Calculated properties

| crystal | space group | system | method | remark | result |
|---|---|---|---|---|---|
| SrZrO3 (perovskite, 8 f.u.) with Mg-for-Zr substitution (×1) and O vacancy (×1) | - | lowest arrangement found, stress-free, space group P1, pseudocubic axes a ≤ b ≤ c, single domain at 0 K and fixed strain | LDA | the same calculation in r2SCAN+rVV10 missed its lab check | min. principal dielectric constant (static) 24.0; middle eigenvalue of the static dielectric tensor 27.2; static dielectric constant εs (largest principal component) 32.3 |
| splitting of surface-bound HI into hydrogen and iodine adatoms on the (0001) face of ruthenium already carrying 2.9 CH2CHCH2 per square nanometer | - | 1.02 nm² cell | harmonic transition-state theory on r²SCAN+rVV10//rev-vdW-DF2 | the same calculation in rev-vdW-DF2 missed its lab check on clean surfaces' barriers | 200 °C forward rate constant, log10(k/s⁻¹) 10.4; 300 °C forward rate constant, log10(k/s⁻¹) 10.8; 400 °C forward rate constant, log10(k/s⁻¹) 11.1; 300 °C reverse rate constant per site at unit coverages, log10(k/s⁻¹) -11.1 |
| C diffusion along the coincidence interface of Ir(111) with two sheets of graphene | - | matched at 13:16 surface cells, rotated by 13.9°, graphene strained by -0.5% and -0.5% | r²SCAN+rVV10 | the same calculation in r2SCAN missed its lab check; an idealized interface | activation energy for diffusion along [-101] (including any defect formation energy) 0.93 eV; activation energy for diffusion along [1-21] (including any defect formation energy) 0.93 eV; minimum activation energy over directions, referenced to bulk diffusion -0.68 eV; Ea,gb(min) − Ea,bulk + ΔE_seg -2.93 eV |
| silicon (Si) | - | (Bi_Si + N_i) complex, net spin 0 μB at charge +2 and 1 μB at charge +1 | HISS + one-dimensional multiphonon theory with HSE06 coupling | such values missed their lab check badly, and real capture can be far faster | hole capture cross section by direct multiphonon emission at room temperature for the defect in charge state +1 1e-16 cm² |
| the reaction SiH4* + Br* → SiH3* + HBr* on Si-terminated Mo3Si(110) precovered with 7.4 Br per nm² | - | 1.35 nm² cell | optB88-vdW//rev-vdW-DF2 | not checked against measurements; the layer rearranges into a higher form than its reference, and a lower one may exist; an adsorbed state may be short-lived | ΔE_rxn (species adsorbed separately) 0.53 eV |
| Al(C2H5)3Cl(a) → Al(C2H5)2Cl(a) + C2H5(a), RuAl(110), Al/Ru termination | - | - | harmonic transition-state theory on optB88-vdW//rev-vdW-DF2 | the same calculation in rev-vdW-DF2 missed its lab check on barriers | 300 °C reverse rate constant per site at unit coverages, log10(k/s⁻¹) 1.0 |
| m-hafnium oxide | - | (N_O + V_O) complex, on the O site with 4 Hf neighbours at a mean 2.20 Å and the O site with 4 Hf neighbours at a mean 2.20 Å, net spin 1 μB at charge 0 and 0 μB at charge -1, in a metastable form at charge 0 | r2SCAN | such energies were too low in their lab check | vertical photoluminescence energy for electron capture at charge 0 0.46 eV; E_abs for electron photoemission to the conduction band from q = -1 (vertical) 2.25 eV |
| CH3CNCH2 adsorbed on Al/Cu-terminated θ-CuAl2(101) | - | - | rev-vdW-DF2 | - | Bader net charge Q_ads -1.68 e; work function change upon adsorption at one adsorbate per 1.41 nm² -0.43 eV; harmonic ν_max of the adsorbate 3033 cm^-1 |
| clean Cu2O(111) slab | - | F atom (in C5HF6O2; bonded to C; one of 6 alike) of reacted hexafluoroacetylacetone (enol) (split into C5HF6O2 (on Cu) and H (on O)), coverage 0.81 per nm² | PBEsol ΔSCF on r²SCAN+rVV10 geometries | not checked against measurements; another termination may be more stable; the surface is metastable, as it has a lower form; includes a rearrangement of the slab; other products may be lower; less sure, as electrons probably drifted into a level that the hole pulls down | ΔEB(F 1s) vs. F bonded to C in gas-phase Hhfac, mean of 6 alike atoms -1.45 eV |
| thermal ALD cycle TaI5 → purge → SiH2Cl2 → purge for TaSi2 on the Si-terminated (10-12) surface of TaSi2 | - | doses: 10 Pa for 2 s then 100 Pa for 10 s, with 5 s purges | a mean-field microkinetic model on RPBE//rev-vdW-DF2 (worse than guessing on published processes) | this model missed its lab check; growth from the precursor alone may be false; some by-products' volatility is assumed; no growth of TaSi2; that may be false, as this functional puts deposition too far uphill | net number of Si atoms deposited per unit area per cycle at 300 °C 0.036 atoms/nm²; net number of Ta atoms deposited per unit area per cycle at 300 °C 0.018 atoms/nm² |
| TiN(111) slab capped by a complete layer of NH in place of the next N plane | - | C atom (in C4H10AlO; bonded to 3 H and Al) of the adsorbed product of the step N-H* + AlMe2(OiPr) → N-AlMe(OiPr)* + CH4, coverage 1.08 per nm² | r²SCAN on r²SCAN+rVV10 geometries | an idealized termination; the product may have lower forms; the hole is probably overscreened in this small cell | C Bader charge (core-hole state, incl. hole charge) -1.36 e; change in adsorbate Bader electron population from the ground state to the core-hole state (overestimates electron transfer) 0.34 |
| amorphous indium-gallium oxide (2:1 In:Ga) | - | In atom (bonded to 6 O at 2.06 to 2.34 Å), defect-free, quenched sample 7 | HSE06 on r²SCAN geometries | such values missed their lab check, which had only other elements; a learned potential made the glass | C_Q (e²qQ/h) of ¹¹⁵In -333 MHz |
| SiH3N(CH3)2* → SiH2N(CH3)2* + H* over Si-terminated NbSi2(10-12) in the presence of 7.8 CH3 per nm² | - | 1.53 nm² cell | harmonic transition-state theory on rev-vdW-DF2 | this method missed its lab check on clean surfaces' barriers; the surface itself rearranges; may include a further rebuilding of the surface; getting through the layer probably has a higher barrier; may be too fast, as any rise to the separated fragments isn't counted | 200 °C forward rate constant, log10(k/s⁻¹) 7.1; 300 °C forward rate constant, log10(k/s⁻¹) 7.7; 400 °C forward rate constant, log10(k/s⁻¹) 8.2; log10 of the reactive uptake coefficient at 300 °C, excluding site blocking by the layer -5.9 |
| tetragonal strontium titanate | I4/mcm | Mo_Ti, charge 0, spin 1, about C4h symmetry, nucleus: Mo with 6 O at 1.96 to 2.02 Å, part of the defect and with the most spin | r²SCAN on HSE06 geometries | transition-metal guests' couplings missed their lab check; some of the distortion may be the host's own; the orbital term is left out, and may be large | isotropic ⁹⁵Mo hyperfine coupling a 67.3 MHz; anisotropic ⁹⁵Mo hyperfine constant b (A∥ = a + 2b) -11.3 MHz |
| rs-ZnO with 12.5% In and 6.25% charge-compensating vacancies on the cation sites | - | stress-free, one quasi-random Zn39In6O48 cell | r²SCAN+rVV10 | not checked against measurements | a-axis length 4.307 Å |
| rhodium aluminide (RhAl) | Pm-3m | vacancy-mediated Co diffusion, on Rh's site, paired with a vacancy of Rh | optB86b-vdW on r²SCAN geometries | - | μ(Co) in the lowest-energy state 0 μB |
| F-terminated α-Al2O3(0001) (10.2 F/nm²) | - | ligand transfer F* + HI → I* + HF, which hands I to a top Al atom (originally bonded to 2 O and 2 F), 1.37 nm² cell | rev-vdW-DF2//r²SCAN+rVV10 | r2SCAN+rVV10 missed its lab check on barriers; a lower path may exist; a more strongly bound state lies off this path; the starting site has a lower form | highest overall barrier between any state and a later state, with the desorption step counted 0.52 eV |
| gallium nitride (GaN) | - | (F_N + Fe_Ga) complex, charge +2, spin 5/2, about Cs symmetry, nucleus: N with 1 Fe at 1.92 Å and 3 Ga at 1.95 to 1.97 Å, 1.92 Å from the atom with the most spin | r²SCAN on HSE06 geometries | - | e²Qq/h (¹⁴N) -0.69 MHz; atomic spin population (Voronoi partitioning) 0.217 electrons |
| α-cristobalite SiO2(101) with 4.9 single silanols per nm² | - | W atom (in CH3Cl3W; bonded to C and 3 Cl, and to O of the surface) of the adsorbed product of the step O-WCl4* + AlMe3 → O-WMeCl3* + AlMe2Cl (earlier: WCl5 binds at O-H and loses Cl as HCl), coverage 0.61 per nm² | PBEsol ΔSCF on r²SCAN+rVV10 geometries | not checked against measurements; the product may have lower forms; about the mean of a spin-split line; less sure for a transition metal in a compound | W 4f7/2 binding energy shift relative to W bonded to 6 F in gas-phase WF6 -5.11 eV |
| CH2 adsorbed on Si-terminated tetragonal WSi2(112) precovered with 4.8 CH3 per nm² | - | 1.24 nm² cell | r²SCAN+rVV10//rev-vdW-DF2 | the same calculation in rev-vdW-DF2 missed its lab check on clean surfaces | formation energy ΔEf with respect to gaseous CH4 and H2 0.93 eV |
| bare 4H-SiC(11-20) | - | Si atom (in C2H6ClSi; bonded to 2 C and Cl, and to C of the surface) of reacted SiMe3Cl (split into C2H6ClSi (on C and Si) and CH3 (on Si)), coverage 0.93 per nm² | r²SCAN+rVV10 | other products may be lower | bond length d(Si-C) 1.86 Å; bond length d(Si-Cl) 2.20 Å; r(Si_ads–C_surf) 1.86 Å; Δz above the uppermost heavy atom of the adsorbate-free surface 1.8 Å |
| an extra V atom in amorphous W4N | - | relaxed from the largest voids, mean over sites | PBEsol on r²SCAN geometries | not checked against measurements; a learned potential made the glass | formation energy in the V-rich limit (bulk V reference) -0.05 eV |
| amorphous In-Zn oxide (In:Zn = 5:1) | - | O atom (bonded to 4 In; 3.92 Å from the defect) at an O vacancy holding two H (charge +2; as one H on metal and a hydroxyl; the missing O was bonded to 3 In; nearest metals In at 2.0 Å, In at 2.3 Å, In at 2.7 Å, Zn at 2.8 Å and In at 3.5 Å) | HSE06 on r²SCAN geometries | such values missed their lab check; a learned potential made the glass | oxygen-17 quadrupolar coupling C_Q 1.56 MHz |
| magnesium and titanium co-doped zinc blende Al0.67Sc0.33N, 4.17 at.% Mg and 4.17 at.% Ti on the cation sublattice | - | stress-free, one quasi-random Al28Sc16Ti2Mg2N48 cell | HSE06 on r²SCAN+rVV10 geometries | this method missed its lab check | calculated band gap (counting any defect levels) 3.6 eV |
| the reaction HfH(NH2)Cl2* → Hf(NH2)Cl2* + H* on Hf/N-terminated HfN(100) | - | - | RPBE//rev-vdW-DF2 | this method puts whole depositions too far uphill | ΔE_rxn (species adsorbed separately) 1.00 eV |
| rutile titanium dioxide | P42/mnm | Ir_Ti, net spin 0 μB at charge -1 and 1 μB at charge -2 | HISS | depends on the cell's size; the host also self-traps holes; such values missed their lab check | classical (Franck-Condon) emission energy for radiative hole capture at charge -2 2.29 eV |
| bare AlN(10-10) | - | surface Al atom (bonded to 3 N, and to C of the adsorbate; 0.1 Å above the adsorbate-free surface's top heavy atom) beside reacted AlEt3 (split into C4H10Al (on Al and N) and C2H5 (on Al)), coverage 1.08 per nm² | PBEsol ΔSCF on r²SCAN+rVV10 geometries | its lab check passed, but had no case like this; its calibration, in a metal, may not carry over; other products may be lower | binding energy Eb of the aluminum 2p3/2 level with respect to the vacuum level of the surface without adsorbates (calibrated to one measured line) 77.45 eV |
| In4AsP3 | P-43m | Br on P's site, an ordered alloy | r²SCAN+rVV10 with HSE06 band edges + a hydrogenic model with r²SCAN's band mass | - | (2+/+) thermodynamic transition level above the valence band edge 1.12 eV; (2+/+) thermodynamic transition level below the conduction band edge 0.03 eV; (+/0) thermodynamic transition level above the valence band edge 1.14 eV; donor ionization energy (+/0) 0.01 eV |
| CH3CH2CH2CH2(ads) → CH3CH2CH2CH(ads) + H(ads) on HfSi(210) (Si termination, b < c < a setting) | - | - | rev-vdW-DF2 | not checked against measurements | ΔE_rxn (species adsorbed separately) -0.33 eV |
| amorphous In-Ga-Zn oxide (In:Ga:Zn = 2:1:3) | - | O atom (neighbours Ga at 1.84 Å (which has 4 O), Zn at 2.00 Å (4 O), In at 2.14 Å (6 O), In at 2.36 Å (6 O)), defect-free, quenched sample 5, 1 eV broadening, energy scale calibrated to ZnO's measured peak | r²SCAN with a full core hole | not checked against measurements; a learned potential made the glass | oxygen K-edge photoabsorption cross section at peak 1 of 3 1.13 Mb; O K-edge XANES peak height (absolute cross section, 2nd of 3 peaks) 0.81 Mb; peak absorption cross section σ_peak at the oxygen K edge (3rd peak out of 3) 0.64 Mb |
| RhCl(CO)2* + B* → Rh(CO)2* + BCl* step on the (100) surface of Rh | - | - | rev-vdW-DF2 | - | Rh-Cl bond length in the transition state (breaking bond) 2.37 Å; d(Cl–B) at the transition state for the incipient bond 2.43 Å; transition-state imaginary-mode wavenumber with immobile slab atoms, sign dropped 136 cm^-1; net atomic Bader charges summed over the adsorbate in the transition state -0.40 e; ZPE difference between transition state and initial state -0.04 eV |
| beta-Ga2O3 | C2/m | Mg on Ga's site next to Mg on Ga's site, charge 0, spin 1, on the Ga site with 4 O at a mean 1.84 Å and the Ga site with 6 O at a mean 2.00 Å, about C1 symmetry | DD-PBE0 on HSE06 geometries | - | integrated spin density summed over all Ga sites -0.04 electrons; integrated spin density summed over all Mg sites -0.01 electrons; integrated spin density summed over all O sites 2.05 electrons |